Calculated properties

the gas-phase reaction Rh(acac)3 + H2 → RhH(acac)2 + Hacac, acac: acetylacetonato by transition-state theory on PBE0-D3(BJ) (remark: not checked against measurements; oxidative addition wasn't searched) => log10 k_eff (s⁻¹) per molecule at 100 Pa co-reactant pressure and 200 °C -12.2, log10 k_eff (s⁻¹) per molecule at 100 Pa co-reactant pressure and 300 °C -9.0, log10 k_eff (s⁻¹) per molecule at 100 Pa co-reactant pressure and 400 °C -6.9
gas-phase reaction SiMe4 + HF → SiMe3F + CH4 by transition-state theory on CCSD(T)//PBE0-D3(BJ) (remark: not checked against measurements; the barrier from the reactants' complex may be much higher) => log10 k_eff (s⁻¹) per molecule at 100 Pa co-reactant pressure and 200 °C -14.1, log10 k_eff (s⁻¹) per molecule at 100 Pa co-reactant pressure and 300 °C -11.1, log10 k_eff (s⁻¹) per molecule at 100 Pa co-reactant pressure and 400 °C -9.0
gas-phase reaction SiMe3(NMe2) + NH3 → SiMe3(NH2) + HNMe2 by transition-state theory on ωB97M(2)//PBE0-D3(BJ) (remark: not checked against measurements; the barrier from the reactants' complex may be much higher) => log10 k_eff (s⁻¹) per molecule at 100 Pa co-reactant pressure and 200 °C -13.7, log10 k_eff (s⁻¹) per molecule at 100 Pa co-reactant pressure and 300 °C -11.0, log10 k_eff (s⁻¹) per molecule at 100 Pa co-reactant pressure and 400 °C -9.1
gas-phase reaction MoOF4 + NH3 → MoOF3(NH2) + HF by transition-state theory on ωB97M-V//PBE0-D3(BJ) (remark: not checked against measurements; the barrier from the reactants' complex may be much higher) => log10 k_eff (s⁻¹) per molecule at 100 Pa co-reactant pressure and 200 °C -6.3, log10 k_eff (s⁻¹) per molecule at 100 Pa co-reactant pressure and 300 °C -4.8, log10 k_eff (s⁻¹) per molecule at 100 Pa co-reactant pressure and 400 °C -3.6
gas-phase reaction NiF2 + H2 → NiHF + HF by transition-state theory on PBE0-D3(BJ) (remark: not checked against measurements; the saddle lies below the separated products; oxidative addition wasn't searched) => log10 k_eff (s⁻¹) per molecule at 100 Pa co-reactant pressure and 200 °C -2.2, log10 k_eff (s⁻¹) per molecule at 100 Pa co-reactant pressure and 300 °C -0.9, log10 k_eff (s⁻¹) per molecule at 100 Pa co-reactant pressure and 400 °C -0.1
gas-phase reaction V(OtBu)4 + H2O → V(OH)(OtBu)3 + tBuOH by transition-state theory on ωB97M(2)//PBE0-D3(BJ) (remark: not checked against measurements; the barrier from the reactants' complex may be much higher) => log10 k_eff (s⁻¹) per molecule at 100 Pa co-reactant pressure and 200 °C -3.2, log10 k_eff (s⁻¹) per molecule at 100 Pa co-reactant pressure and 300 °C -2.3, log10 k_eff (s⁻¹) per molecule at 100 Pa co-reactant pressure and 400 °C -1.7
gas-phase reaction TiCl4 + H2 → TiHCl3 + HCl by transition-state theory on ωB97M(2)//PBE0-D3(BJ) (remark: not checked against measurements) => log10 k_eff (s⁻¹) per molecule at 100 Pa co-reactant pressure and 200 °C -14.5, log10 k_eff (s⁻¹) per molecule at 100 Pa co-reactant pressure and 300 °C -11.1, log10 k_eff (s⁻¹) per molecule at 100 Pa co-reactant pressure and 400 °C -8.7
gas-phase reaction Ni(dmap)2 + H2 → NiH(dmap) + Hdmap, dmap: 1-dimethylamino-2-propoxo by transition-state theory on ωB97M-V//PBE0-D3(BJ) (remark: not checked against measurements; the saddle lies below the separated products; unsure, as CCSD(T) disagrees; a ground state's spin is unsure; spin-contaminated; the products need a change of spin; oxidative addition wasn't searched) => log10 k_eff (s⁻¹) per molecule at 100 Pa co-reactant pressure and 200 °C -10.0, log10 k_eff (s⁻¹) per molecule at 100 Pa co-reactant pressure and 300 °C -7.5, log10 k_eff (s⁻¹) per molecule at 100 Pa co-reactant pressure and 400 °C -5.7
gas-phase reaction Bi(OtBu)3 + NH3 → Bi(NH2)(OtBu)2 + tBuOH by transition-state theory on PBE0-D3(BJ) (remark: not checked against measurements; the barrier from the reactants' complex may be much higher) => log10 k_eff (s⁻¹) per molecule at 100 Pa co-reactant pressure and 200 °C -4.7, log10 k_eff (s⁻¹) per molecule at 100 Pa co-reactant pressure and 300 °C -3.6, log10 k_eff (s⁻¹) per molecule at 100 Pa co-reactant pressure and 400 °C -2.8
gas-phase reaction Ir(Me-amd)(C2H4)2 + NH3 → Ir(NH2)(C2H4)2 + HMe-amd, Me-amd: N,N'-dimethylacetamidinato by transition-state theory on ωB97M(2)//PBE0-D3(BJ) (remark: not checked against measurements; the saddle lies below the separated products; the reactants first form a complex; the barrier from the reactants' complex may be much higher) => log10 k_eff (s⁻¹) per molecule at 100 Pa co-reactant pressure and 200 °C -8.3, log10 k_eff (s⁻¹) per molecule at 100 Pa co-reactant pressure and 300 °C -5.2, log10 k_eff (s⁻¹) per molecule at 100 Pa co-reactant pressure and 400 °C -3.1
gas-phase reaction Zn(iPr)2 + HF → Zn(iPr)F + C3H8 by transition-state theory on ωB97M-V//PBE0-D3(BJ) (remark: not checked against measurements; the barrier from the reactants' complex may be much higher) => log10 k_eff (s⁻¹) per molecule at 100 Pa co-reactant pressure and 200 °C -0.6, log10 k_eff (s⁻¹) per molecule at 100 Pa co-reactant pressure and 300 °C 0.0, log10 k_eff (s⁻¹) per molecule at 100 Pa co-reactant pressure and 400 °C 0.4
the gas-phase reaction PH2(tBu) + NH3 → PH(tBu)(NH2) + H2 by transition-state theory on ωB97M-V//PBE0-D3(BJ) (remark: not checked against measurements; the barrier from the reactants' complex may be much higher) => log10 k_eff (s⁻¹) per molecule at 100 Pa co-reactant pressure and 200 °C -25.5, log10 k_eff (s⁻¹) per molecule at 100 Pa co-reactant pressure and 300 °C -20.7, log10 k_eff (s⁻¹) per molecule at 100 Pa co-reactant pressure and 400 °C -17.3
gas-phase reaction GaEt3 + HF → GaEt2F + C2H6 by transition-state theory on PBE0-D3(BJ) (remark: not checked against measurements; the barrier from the reactants' complex may be much higher) => log10 k_eff (s⁻¹) per molecule at 100 Pa co-reactant pressure and 200 °C 2.1, log10 k_eff (s⁻¹) per molecule at 100 Pa co-reactant pressure and 300 °C 2.3, log10 k_eff (s⁻¹) per molecule at 100 Pa co-reactant pressure and 400 °C 2.4
gas-phase reaction Mo(acac)3 + NH3 → Mo(NH2)(acac)2 + Hacac, acac: acetylacetonato by transition-state theory on ωB97M-V//PBE0-D3(BJ) (remark: not checked against measurements; the saddle lies below the separated products; the barrier from the reactants' complex may be much higher) => log10 k_eff (s⁻¹) per molecule at 100 Pa co-reactant pressure and 200 °C -11.7, log10 k_eff (s⁻¹) per molecule at 100 Pa co-reactant pressure and 300 °C -9.1, log10 k_eff (s⁻¹) per molecule at 100 Pa co-reactant pressure and 400 °C -7.3
gas-phase reaction Sn(OMe)4 + H2S → Sn(OMe)3(SH) + MeOH by transition-state theory on ωB97M-V//PBE0-D3(BJ) (remark: not checked against measurements; the reactants first form a complex; the barrier from the reactants' complex may be much higher) => log10 k_eff (s⁻¹) per molecule at 100 Pa co-reactant pressure and 200 °C 1.7, log10 k_eff (s⁻¹) per molecule at 100 Pa co-reactant pressure and 300 °C 1.8, log10 k_eff (s⁻¹) per molecule at 100 Pa co-reactant pressure and 400 °C 1.9
the gas-phase reaction Al(OMe)3 + NH3 → Al(NH2)(OMe)2 + MeOH by transition-state theory on ωB97M(2)//PBE0-D3(BJ) (remark: not checked against measurements; the saddle lies below the separated products; the reactants first form a complex; the barrier from the reactants' complex may be much higher) => log10 k_eff (s⁻¹) per molecule at 100 Pa co-reactant pressure and 200 °C 3.7, log10 k_eff (s⁻¹) per molecule at 100 Pa co-reactant pressure and 300 °C 4.6, log10 k_eff (s⁻¹) per molecule at 100 Pa co-reactant pressure and 400 °C 4.7
gas-phase reaction TiF4 + SiH4 → TiHF3 + SiH3F by transition-state theory on r²SCAN-D4//PBE0-D3(BJ) (remark: not checked against measurements) => log10 k_eff (s⁻¹) per molecule at 100 Pa co-reactant pressure and 200 °C -7.8, log10 k_eff (s⁻¹) per molecule at 100 Pa co-reactant pressure and 300 °C -5.8, log10 k_eff (s⁻¹) per molecule at 100 Pa co-reactant pressure and 400 °C -4.4
gas-phase reaction CdMe2 + H2O → CdMe(OH) + CH4 by transition-state theory on ωB97M(2)//PBE0-D3(BJ) (remark: not checked against measurements; the barrier from the reactants' complex may be much higher) => log10 k_eff (s⁻¹) per molecule at 100 Pa co-reactant pressure and 200 °C -5.8, log10 k_eff (s⁻¹) per molecule at 100 Pa co-reactant pressure and 300 °C -4.0, log10 k_eff (s⁻¹) per molecule at 100 Pa co-reactant pressure and 400 °C -2.8
gas-phase reaction Zn(OEt)2 + HF → ZnF(OEt) + EtOH by transition-state theory on ωB97M(2)//PBE0-D3(BJ) (remark: not checked against measurements; the saddle lies below the separated products; the reactants first form a complex; the barrier from the reactants' complex may be much higher) => log10 k_eff (s⁻¹) per molecule at 100 Pa co-reactant pressure and 300 °C 6.4, log10 k_eff (s⁻¹) per molecule at 100 Pa co-reactant pressure and 400 °C 5.8
gas-phase reaction In(NEtMe)3 + NH3 → In(NH2)(NEtMe)2 + HNEtMe by transition-state theory on PBE0-D3(BJ) (remark: not checked against measurements; the saddle lies below the separated products; the reactants first form a complex; the barrier from the reactants' complex may be much higher) => log10 k_eff (s⁻¹) per molecule at 100 Pa co-reactant pressure and 200 °C 5.7, log10 k_eff (s⁻¹) per molecule at 100 Pa co-reactant pressure and 300 °C 5.1, log10 k_eff (s⁻¹) per molecule at 100 Pa co-reactant pressure and 400 °C 4.6
gas-phase reaction Y(MeCp)3 + HF → Y(MeCp)2F + MeCpH by transition-state theory on ωB97M(2)//ωB97M-V (remark: not checked against measurements; the reactants first form a complex; the barrier from the reactants' complex may be much higher) => log10 k_eff (s⁻¹) per molecule at 100 Pa co-reactant pressure and 200 °C 6.3, log10 k_eff (s⁻¹) per molecule at 100 Pa co-reactant pressure and 300 °C 5.8, log10 k_eff (s⁻¹) per molecule at 100 Pa co-reactant pressure and 400 °C 5.4
gas-phase reaction Ta(NEtMe)5 + H2O → Ta(NEtMe)4(OH) + HNEtMe by transition-state theory on PBE0-D3(BJ) (remark: not checked against measurements; the reactants first form a complex; the barrier from the reactants' complex may be much higher) => log10 k_eff (s⁻¹) per molecule at 100 Pa co-reactant pressure and 200 °C 2.0, log10 k_eff (s⁻¹) per molecule at 100 Pa co-reactant pressure and 300 °C 2.0, log10 k_eff (s⁻¹) per molecule at 100 Pa co-reactant pressure and 400 °C 2.0
gas-phase reaction TiCp(OMe)3 + H2 → TiH(OMe)3 + CpH by transition-state theory on CCSD(T)//PBE0-D3(BJ) (remark: not checked against measurements) => log10 k_eff (s⁻¹) per molecule at 100 Pa co-reactant pressure and 200 °C -18.6, log10 k_eff (s⁻¹) per molecule at 100 Pa co-reactant pressure and 300 °C -14.7, log10 k_eff (s⁻¹) per molecule at 100 Pa co-reactant pressure and 400 °C -11.9
the gas-phase reaction Mg(NEtMe)2 + NH3 → Mg(NH2)(NEtMe) + HNEtMe by transition-state theory on CCSD(T)//PBE0-D3(BJ) (remark: not checked against measurements; the saddle lies below the separated products; the reactants first form a complex; the barrier from the reactants' complex may be much higher) => log10 k_eff (s⁻¹) per molecule at 100 Pa co-reactant pressure and 300 °C 6.9, log10 k_eff (s⁻¹) per molecule at 100 Pa co-reactant pressure and 400 °C 6.3